Computed values

formula & symmetry & case & functional & result \\
\hline
W3Mo4 & C2/m & (001) surface, 5.2 Å film & PBE & density of states within about 0.2 eV of the Fermi energy 1.186 states/eV per atom \\
K2Mg5Sn3 & I4/mmm & - & r2SCAN & density of states within about 0.4 eV of the Fermi energy 0.209 states/eV per atom \\